DFT results

third TS in the Ge-Si bond-breaking reaction between HF2⁻(aq) and the SiGe model cluster GeF3-SiH3, 3 further explicit waters, etchant at 1 mol/L, associative path; at this point: Ge-Si breaks and H transfer; B3LYP-D4/C-PCM; Ge–Si distance to the leaving group 2.793 Å; abs(ν_imag) 1380 cm^-1
α-cristobalite SiO2(101) with 4.9 single silanols per nm², reaction O-H* + SiMe3(OMe) + H2O → O-SiMe3* + MeOH + H2O (first ligand exchange), 1.63 nm² cell; r2SCAN+rVV10; zero-point correction to Ea from the adsorbed state 0.00 eV; ZPE correction to the transition state energy, referenced to the separated reactants 0.13 eV; zero-point correction to the co-adsorption energy of both molecules before reaction 0.13 eV; ZPE(separated products) − ZPE(separated reactants) 0.02 eV
InGaZnO4 in #10, complex of a gallium-on-zinc antisite and a zinc-on-gallium antisite (Ga_Zn–Zn_Ga), Ga and Zn ordered in rows, charge +1, spin 1/2, about C1 symmetry, nucleus: Zn with 4 O at 1.93 to 2.05 Å, part of the defect, 2.49 Å from the atom with the most spin; r2SCAN on HSE06 geometries; ⁶⁷Zn electric quadrupole coupling e²qQ/h 9.70 MHz; Voronoi spin population of the atom 0.027 electrons
amorphous Ta2O5 with 4.7 OH per nm², reaction [C5H13O2Si]* + Ru(tmm)(CO)3 → [C5H13O2Si]Ru(tmm)(CO)2* + CO (Ru(tmm)(CO)3 = tricarbonyl(trimethylenemethane)ruthenium) at a full inhibitor layer of trimethoxy(propyl)silane (bound by Si(nPr)(OMe)3 + H* → SiC5H13O2* + CH4O; 1.6 per nm²), 1.27 nm² cell; r2SCAN+rVV10 (remark: an unconfirmed saddle; one patch of a glass that a learned potential made; the slab has a lower form); atoms-in-molecules (AIM) charge of the reacting O atom at the transition state -1.39 e; atoms-in-molecules (AIM) charge of the reacting Ru atom at the transition state 0.86 e; atoms-in-molecules (AIM) charge of the reacting C atom at the transition state 1.14 e
InP(110) surface carrying 5.4 adsorbed chlorine atoms per nm², with no adsorbates beforehand, removal of one surface atom as InCl(g), in-plane supercell area: 1.47 nm2; HSE06//r2SCAN+rVV10 (remark: not checked against measurements; a rebuilt layer, which a real surface needn't reach; an upper bound); energy cost of removal at the easiest site found, with any ligands abstracted from the surface 2.30 eV
wurtzite GaN in P63mc, F on N's site, charge +2, no free-carrier scattering, 1e20 defects/cm³; PBEsol (partly with r2SCAN force constants) + T-matrix and Boltzmann transport (remark: the same calculation in r2SCAN missed its lab check on dopants that give free carriers); mode-averaged phonon scattering rate at 1 THz due solely to defect-induced mass disorder 0.00024 ns⁻¹; mode-averaged phonon scattering rate at 1.5 THz due solely to defect-induced mass disorder 0.0012 ns⁻¹; mode-averaged phonon scattering rate at 2 THz due solely to defect-induced mass disorder 0.0038 ns⁻¹; mode-averaged phonon scattering rate at 3 THz due solely to defect-induced mass disorder 0.020 ns⁻¹; mode-averaged phonon scattering rate at 4 THz due solely to defect-induced mass disorder 0.084 ns⁻¹; mode-averaged phonon scattering rate at 6 THz due solely to defect-induced mass disorder 0.099 ns⁻¹
monoclinic Hf0.5Zr0.5O2 (P21/c) alloyed with Y and Nb at 12.5% and 12.5% of the metal sites, respectively, zero external stress, random alloy modelled by one Hf12Zr12Y4Nb4O64 SQS; HSE06 on r2SCAN+rVV10 geometries (remark: not checked against measurements); HOMO energy relative to the polar Pca2_1 phase, anion-aligned -0.01 eV; conduction band minimum relative to that of the polar Pca21 phase (aligned at the anions) -0.18 eV
reaction Ru(CH3C(O)CC(CH3)O)(acac)* → Ru(acac)* + CH3C(O)CC(CH3)O* on Al-terminated RuAl(100), acac: acetylacetonate; RPBE//rev-vdW-DF2 (remark: this method puts whole depositions too far uphill); reaction energy for separately adsorbed reactants and products -0.03 eV
gas-phase ion-pair formation e⁻ + Hf(OMe)4(OH2) → Hf(OMe)3(OH2)⁺ + OCH3⁻ + e⁻; PBE0-D3(BJ)//ωB97X-D3(BJ) (remark: not checked against measurements); thermochemical reaction threshold ΔE(0 K) 7.98 eV
slab model of the monoclinic HfO2 (-111) surface (P21/c, free-standing, 3 cation layers), H2O adsorbed on both faces, 4 per 44 Å² on each; r2SCAN+rVV10 (remark: not checked against measurements; some molecules are loosely bound and turn easily; sensitive to the arrangement of H); mean d(cation–OH) for OH bonded to 2 cations on the face with higher E_vac 2.16 Å; avg. Bader charge of 2-fold cation-coordinated OH on the slab face with higher E_vac -0.69 e; mean Bader charge of H2O bound to no cations (at the face with the higher vacuum level) -0.01 e; average bond length of 1-fold cation-coordinated H2O at the termination with the higher vacuum level 2.31 Å; average net Bader charge of H2O with 1 cation neighbor at the higher-vacuum-level surface 0.01 e
SiC in #186, glide on (0001) with slip vector 1/3[-1100], 4H, glide-set plane, in-plane biaxial tension, ε = +2%; r2SCAN meta-GGA (remark: not checked against measurements); unstable stacking energy, atoms relaxed only perpendicular to the fault plane 2782 mJ/m²; normalised shear displacement at the peak of the γ-line, out-of-plane relaxation only 0.5; peak restoring shear stress from the GSFE curve, normal-only relaxation 48.88 GPa; generalised stacking fault energy at complete slip, with relaxation restricted to the normal direction 16.5 mJ/m²
amorphous Ga2O3, O atom (bonded to 3 Ga; 3.15 Å from the defect) at an O vacancy (charge 0; the missing O was bonded to 3 Ga; nearest metals Ga at 1.1 Å, Ga at 1.7 Å, Ga at 2.6 Å, Ga at 3.1 Å and Ga at 3.5 Å); r2SCAN meta-GGA (remark: such values missed their lab check; a learned potential made the glass); C_Q (e²qQ/h) of ¹⁷O 6.15 MHz; EFG asymmetry parameter η 0.42
amorphous mixed oxide of indium, gallium and zinc in the atomic proportions 3:1:2, O atom (bonded to 1 In and 3 Zn; to 1 Ga and 3 Zn without the defect; 2.61 Å from the defect) at an O vacancy (charge +2; the missing O was bonded to 1 In, 2 Ga and 1 Zn; nearest metals Zn at 2.0 Å, In at 2.1 Å, Ga at 2.2 Å, Ga at 2.3 Å and In at 3.7 Å); HSE06 on r2SCAN geometries (remark: such values missed their lab check; a learned potential made the glass; includes a lasting rearrangement of the glass); C_Q (e²qQ/h) of ¹⁷O 4.74 MHz
SiCl2Br⁻ + Br dissociation channel of electron attachment to an isolated SiCl2Br2 molecule; r2SCAN-D4//ωB97X-D3(BJ) (remark: not checked against measurements); thermochemical reaction threshold ΔE(0 K) 0.99 eV
otherwise clean Ge(001)-2×1 with an in-plane strain of −1.5%, reaction H* + H* → H2(g) (recombinative desorption) at neighbouring atoms of two dimers in one row (Ge-H and Ge-H), 2.48 nm² simulation cell; RPBE//r2SCAN+rVV10 (remark: r2SCAN+rVV10 missed its lab check on barriers); Ea 1.24 eV; reverse reaction barrier relative to the adsorbed product state 0.78 eV
gaseous Ni(C2Me2)(CO)2, name: (2-butyne)dicarbonylnickel; PBE0-D3(BJ)//ωB97X-D3(BJ) (remark: not checked against measurements; more diffuse functions might bind the anion more; the ion is at best metastable); adiabatic electron affinity 0.15 eV; anion vertical electron detachment energy (VEDE) 0.27 eV
8-formula-unit anatase TiO2 supercell with 1 Si substituted for Ti, pseudomorphic (001) layer, equibiaxial strain +2%, crystal symmetry P-42m; DD-PBE0 on r2SCAN+rVV10 geometries (remark: not checked against measurements); computed band-gap energy 3.13 eV
Si0.75Ge0.25(001)-(2×1) at the Si in-plane lattice parameter (ε = −1.0%), otherwise clean, reaction H* + H* → H2(g) (recombinative desorption) at neighbouring atoms of two dimers in one row (Si-H and Ge-H), 2.36 nm² simulation cell; RPBE//r2SCAN+rVV10 (remark: r2SCAN+rVV10 missed its lab check on barriers; one random arrangement of the alloy); Ea 1.45 eV; reverse reaction barrier relative to the adsorbed product state 0.61 eV
amorphous MoO3, OH coverage 4.1 nm⁻² (native MoOx model), reaction O-H* + MoO2Br2 → O-MoO2Br* + HBr, 1.46 nm² slab cell, gas phase at 10 Pa; transition-state theory on optB88-vdW//r2SCAN+rVV10 (remark: r2SCAN+rVV10 missed its lab check on sticking probabilities; an upper limit; from a constrained structure, not a true saddle; one patch of a glass that a learned potential made; with estimated vibrations); Arrhenius activation energy for reaction from the adsorbed state (250 °C) 0.95 eV; lg(k/s⁻¹) for the reaction starting from the adsorbed state, 250 °C 3.6; log10 of the reactive sticking coefficient at 250 °C -5.6
reaction RhH(CO)4(g) + Si2H6(g) → Rh(SiH3)(CO)4(g) + SiH4(g); ωB97M-V//ωB97X-D3(BJ); Eckart transmission coefficient for the highest-energy transition state at 100 °C 1.7; Eckart transmission coefficient for the highest-energy transition state at 200 °C 1.4; Eckart transmission coefficient for the highest-energy transition state at 300 °C 1.2; Eckart transmission coefficient for the highest-energy transition state at 400 °C 1.2
unsupported 8-cation-layer (011) slab cleaved from ferroelectric o-ZrO2 (Pca21), c is the polar axis, positive surface N-doped and negative surface F-doped, each on 1 of its O sites per 38 Å² cell; PBEsol on r2SCAN+rVV10 geometries (remark: not checked against measurements; rough, as the bare film leaves this phase); energy change from the bare film (per pair of charges put on the faces, taking up HF and NH3 and giving off H2O, negative if favorable) 1.919 eV
bare Cu2O(111) surface, ordered monolayer of the thiol C12H10S (R-SH → RS* + H*, R = biphenyl-4-yl, H* on a surface anion), 4.84 molecules/nm², 3 per cell; rev-vdW-DF2 (remark: this kind of calculation missed its lab check; such changes were mostly too negative; a non-stoichiometric surface may be more stable; the molecules pull a cation off the surface, and may etch it); work function change upon coating (vacuum level shift, no band bending) -1.42 eV
gas-phase ion-pair formation e⁻ + ScCl2(NHMe) → ScCl(NHMe)⁺ + Cl⁻ + e⁻; CCSD(T)//ωB97X-D3(BJ) (remark: not checked against measurements); thermochemical reaction threshold ΔE(0 K) 8.13 eV
O vacancy in the near-interface region of crystalline monoclinic HfO2(001) on amorphous SiO2, 5.9 Å into the monoclinic HfO2 from interface 1, total charge 0, reaction: among the atoms of the O vacancy + H2, a step that breaks Hf-H, Hf-H and Hf-H and forms Hf-H and Hf-H; r2SCAN meta-GGA (remark: one path at one site in one model; a more direct path may be much lower; not checked against measurements); energy barrier from the initial state to the transition state 0.25 eV; back-reaction barrier, Eb,rev 0.15 eV